BaZrS3 (Pm-3m) was studied in DFT (LDA) (remark: doubtful), where its mean electronic relative permittivity equals 12.18 and its long-wavelength refractive index (mean over directions) equals 3.490.

Rb2AsBr5 (I4mm) was studied in DFT-r2SCAN, where its mean electronic relative permittivity equals 3.266, its long-wavelength refractive index (mean over directions) equals 1.807 and its birefringence (extraordinary less ordinary index) equals -0.200.

ZnMg3SeS3 (Pmm2) was studied in DFT-r2SCAN, where its mean electronic relative permittivity equals 4.281 and its long-wavelength refractive index (mean over directions) equals 2.069.

RbNaPtC2 (P3m1) was studied in DFT-r2SCAN (remark: doubtful), where its mean electronic relative permittivity equals 8.582 and its long-wavelength refractive index (mean over directions) equals 2.929.

Cs2Mg2AsSb (P4mm) was studied in DFT-PBEsol (remark: doubtful), where its mean electronic relative permittivity equals 7.871, its mean lattice thermal conductivity at 300 K equals 1.708 W/(m K), its lattice thermal conductivity across the c axis at 300 K equals 2.269 W/(m K), its lattice thermal conductivity along the c axis at 300 K equals 0.586 W/(m K), its mean lattice thermal conductivity at 300 K with a single isotope of each element equals 1.724 W/(m K) and its long-wavelength refractive index (mean over directions) equals 2.805.

Within r²SCAN+D3(BJ)-ATM, FrNa3I4 (Cmmm) is found to have a mean electronic relative permittivity of 3.090 and a long-wavelength refractive index (mean over directions) of 1.758.

AgAlSe2O8 (C2/m) was studied in r²SCAN+D3(BJ), where its mean electronic relative permittivity equals 3.102 and its long-wavelength refractive index (mean over directions) equals 1.761.

Within DFT-r2SCAN, Mg2HgZnTe3Se (Pm) (remark: doubtful) is found to have a mean electronic relative permittivity of 6.843 and a long-wavelength refractive index (mean over directions) of 2.616.

SbTaO4 (Pnc2) was studied in DFT-r2SCAN, where its mean electronic relative permittivity equals 5.635 and its long-wavelength refractive index (mean over directions) equals 2.374. Experimentally, SbTaO4 (stibiotantalite, Pna21) has a refractive index of 2.46 (single crystal, at 589 nm, greatest principal value).

Within r²SCAN+D4, RbK2Cu3P2 (R-3m) is found to have a mean electronic relative permittivity of 6.796 and a long-wavelength refractive index (mean over directions) of 2.607.

Within DFT-PBEsol, Cs2HgPo2 (C2/m) (+0.5% uniaxial strain along [001]) is found to have a mean electronic relative permittivity of 6.023.

Within r²SCAN+D3(BJ), KRb3Pt2H4 (P-4m2) is found to have a mean electronic relative permittivity of 3.221, a long-wavelength refractive index (mean over directions) of 1.795 and a birefringence (extraordinary less ordinary index) of -0.018.